Computed values

Co2LaGeSi (I4mm) by DFT (r2SCAN) => shear modulus 70.5 GPa, E 173 GPa, Poisson's ratio 0.23, mass density 7.08 g/cc, bulk modulus 106 GPa, universal anisotropy index A^U 0.57
intermetallic YCoAl4 (Cmcm) by DFT (r2SCAN) => shear modulus 66.7 GPa, E 164 GPa, Poisson's ratio 0.23, mass density 4.16 g/cc, bulk modulus 99.5 GPa, universal anisotropy index A^U 0.27
La6RhIr (P-31c) by DFT (r2SCAN) => shear modulus 14.2 GPa, E 37.6 GPa, Poisson's ratio 0.33, mass density 6.61 g/cc, bulk modulus 36.1 GPa, universal anisotropy index A^U 0.11
plutonium osmium boride PuOsB4 (Cmmm) by DFT (r2SCAN) => shear modulus 202 GPa, E 475 GPa, Poisson's ratio 0.18, mass density 12.8 g/cc, bulk modulus 244 GPa, universal anisotropy index A^U 0.06
strontium palladium phosphide SrPd3P (P4/nmm) by DFT (r2SCAN) => shear modulus 39.3 GPa, E 105 GPa, Poisson's ratio 0.34, mass density 7.83 g/cc, bulk modulus 106 GPa, universal anisotropy index A^U 0.42
Li2PO2N (Cmc2_1) by DFT (r2SCAN) => shear modulus 63.8 GPa, E 156 GPa, Poisson's ratio 0.23, mass density 2.65 g/cc, bulk modulus 94.2 GPa, universal anisotropy index A^U 0.46
vanadium iron silicide VFeSi (Amm2) by DFT (r2SCAN) => shear modulus 100 GPa, E 253 GPa, Poisson's ratio 0.27, mass density 6.10 g/cc, bulk modulus 181 GPa, universal anisotropy index A^U 1.1
intermetallic VFe6Al5 (P2/m) by DFT (r2SCAN) => shear modulus 102 GPa, E 237 GPa, Poisson's ratio 0.16, mass density 5.93 g/cc, bulk modulus 114 GPa, universal anisotropy index A^U 0.41
intermetallic La12ZrIn3 (P4/mmm) by DFT (r2SCAN) => shear modulus 19.7 GPa, E 49.9 GPa, Poisson's ratio 0.27, mass density 6.65 g/cc, bulk modulus 35.7 GPa, universal anisotropy index A^U 0.26
intermetallic LaScZnGa (F-43m) by DFT (r2SCAN) => shear modulus 37.8 GPa, E 95.0 GPa, Poisson's ratio 0.26, mass density 5.81 g/cc, bulk modulus 65.1 GPa, universal anisotropy index A^U 0.87
intermetallic Ca8Ga2Sn (C2/m) by DFT (r2SCAN) => shear modulus 16.8 GPa, E 41.7 GPa, Poisson's ratio 0.25, mass density 2.77 g/cc, bulk modulus 26.2 GPa, universal anisotropy index A^U 1.5
intermetallic La8NiAl2 (C2/m) by DFT (r2SCAN) => shear modulus 17.6 GPa, E 46.3 GPa, Poisson's ratio 0.31, mass density 6.16 g/cc, bulk modulus 41.5 GPa, universal anisotropy index A^U 0.43
W7Mo (Im-3m) by DFT (r2SCAN) => shear modulus 154 GPa, E 397 GPa, Poisson's ratio 0.29, mass density 18.1 g/cc, bulk modulus 314 GPa, universal anisotropy index A^U 0.03
intermetallic YCuZnAl2 (I4mm) by DFT (r2SCAN) => shear modulus 57.4 GPa, E 144 GPa, Poisson's ratio 0.25, mass density 5.13 g/cc, bulk modulus 96.0 GPa, universal anisotropy index A^U 0.30
intermetallic Pt2Cu3Zn3 (Pmmm) by DFT (r2SCAN) => shear modulus 58.2 GPa, E 157 GPa, Poisson's ratio 0.35, mass density 12.3 g/cc, bulk modulus 172 GPa, universal anisotropy index A^U 0.78
barium indium selenide BaIn2Se4 (Cccm) by r²SCAN+rVV10 => shear modulus 16.8 GPa, E 42.4 GPa, Poisson's ratio 0.27, mass density 5.19 g/cc, bulk modulus 29.5 GPa, universal anisotropy index A^U 0.41
vanadium selenide V2Se3 (P-1) by DFT (r2SCAN) => shear modulus 40.0 GPa, E 99.9 GPa, Poisson's ratio 0.25, mass density 5.56 g/cc, bulk modulus 65.3 GPa, universal anisotropy index A^U 0.18
Fe3V2W(PO4)6 (R3) by r²SCAN+U => shear modulus 62.2 GPa, E 163 GPa, Poisson's ratio 0.31, mass density 3.85 g/cc, bulk modulus 140 GPa, universal anisotropy index A^U 0.08
barium gallium antimonide Ba3Ga2Sb4 (C2/m) by r²SCAN+rVV10 => shear modulus 16.9 GPa, E 43.8 GPa, Poisson's ratio 0.29, mass density 5.58 g/cc, bulk modulus 35.1 GPa, universal anisotropy index A^U 0.57
intermetallic Sr2AgAu3Al4 (P-4m2) by DFT (r2SCAN) => shear modulus 30.2 GPa, E 80.5 GPa, Poisson's ratio 0.33, mass density 7.65 g/cc, bulk modulus 79.0 GPa, universal anisotropy index A^U 0.53
intermetallic NbPd2 (Immm) by DFT (r2SCAN) => shear modulus 79.7 GPa, E 212 GPa, Poisson's ratio 0.33, mass density 10.9 g/cc, bulk modulus 211 GPa, universal anisotropy index A^U 1.2
intermetallic Cu4AuZn5 (P4/mmm) by DFT (r2SCAN) => shear modulus 37.0 GPa, E 102 GPa, Poisson's ratio 0.37, mass density 9.88 g/cc, bulk modulus 135 GPa, universal anisotropy index A^U 9.9
intermetallic Nd5Ir2 (C2/c) by DFT (r2SCAN) => shear modulus 19.1 GPa, E 51.6 GPa, Poisson's ratio 0.35, mass density 9.06 g/cc, bulk modulus 57.9 GPa, universal anisotropy index A^U 0.90
manganese tin oxide Mn2Sn3O8 (C2/m) by r²SCAN+U => shear modulus 44.1 GPa, E 119 GPa, Poisson's ratio 0.35, mass density 5.83 g/cc, bulk modulus 126 GPa, universal anisotropy index A^U 2.8